Crystal; Space group; System; Theory; Remark; Result
Pd4AgO8; C2/m; -; HSE06; doubtful: it includes the strain energy of another functional's geometry; heat of formation -0.17 eV/atom
(0001)-oriented Sn3Ba surface; P63/mmc; 8.1 Å thick film; r2SCAN; doubtful; electronic density of states near the Fermi level (within about 0.2 eV) 0.712 states/eV per atom
(100)-oriented CuPt2 surface; Pnma; 7.6 Å thick film; PBEsol; -; E_vac − EF 5.46 eV
Sr2TcO4; I4/mmm; (001) surface, 19.2 Å film; r2SCAN; -; E_surf 0.82 J m⁻²
Al2CaBa2P4; C2/m; Sr substitutional on Ba (SrBa), Sr doping level: 25%; HSE06; -; "cell length a 15.59 Å; lattice parameter b 4.004 Å; lattice constant c 7.549 Å; average distance from the dopant site to its 14 nearest neighbors 3.564 Å; change in average atomic volume -1.523 %"
V2Cr2GaSe8; Imm2; (110) surface, 15.1 Å film; PBEsol; -; E_surf 0.36 J m⁻²
WAl2O6; P42/mnm; -; DD-RSH-CAM; -; "calculated largest energy gap near the Fermi level 4.140 eV; calculated energy separation between the highest filled and lowest empty states 4.140 eV"
discandium carbide; P-3m1; Mg substitutional on Sc (MgSc), 1 out of 18; HSE06; -; electronic density of states near the Fermi level (within about 0.4 eV) 0.489 states/eV per atom
Cs2MgI4; I4/mmm; -; DSH; -; calculated band gap 4.73 eV
VTi3O8; Immm; -; HSE06; doubtful: it includes the strain energy of another functional's geometry; heat of formation -3.07 eV/atom
RuCaC; P4/nmm; -; PBEsol; doubtful; bulk modulus B0 58 GPa
MgPd6Ga8; -; (10-11) film, about 12 Å thick (on the ordered crystal's own axes), with Al for the outermost Ga; HSE06; -; electronic density of states near the Fermi level (within about 0.2 eV) 0.235 states/eV per atom
Nb3Ru4Cu; I4/mmm; (100) surface, 8.8 Å film; r²SCAN+rVV10+SOC; doubtful: it includes the strain energy of another functional's geometry; E_surf 2.82 J m⁻²
Ga5Pd; I4/mcm; Ni substitutional on Pd (NiPd), 1 out of 4; r2SCAN; -; substitution energy 0.43 eV
CsRbO2Cl; Cm; (010) surface, 4.9 Å film; r²SCAN+D3(BJ); -; E_vac − EF 4.15 eV
chalcopyrite CuGaTe2; I-42d; Al substituting for Cu, 1 in 8; PBEsol; doubtful; substitution energy 1.23 eV
SrMgIn3; F222; -; HSE06; -; mean atomic volume 28.1 Å^3/atom
ordered W0.5Mo0.5S2; Pc; ultrathin sheet, 2-layer-thick film; rev-vdW-DF2; doubtful; E_vac − E_VBM 5.58 eV
Y6Ge2SbSe3; P-1; I substitutional on Se (ISe) (site 2 of 2), 1 out of 12; MACE-MPA-0 (machine-learned potential); -; substitution energy 1.62 eV
BiNa2SbTe4; P2/m; neutral Te vacancy (VTe) (next to 2 Bi, 3 Na and 1 Sb), 32-atom simulation cell; r2SCAN; -; "average nearest-neighbor outward relaxation at the defect site -0.029 Å; largest host-atom relaxation distance 0.531 Å"
(110)-oriented FeTi3N surface; Cmcm; 8.6 Å thick film; LDA; doubtful: it includes the strain energy of another functional's geometry; E_surf 2.62 J m⁻²
Al4Ni3Ru2Ti; P4mm; -; PBEsol; -; heat of formation -0.66 eV/atom
AlFe5Ti4; P4/mmm; -; SevenNet-l3i5 (machine-learned potential); -; mean atomic volume 12.6 Å^3/atom
(11-20)-oriented AlGa3P2Sb2 surface; P3m1; 4.1 Å thick film; PBEsol; -; conduction band minimum below the vacuum level 3.91 eV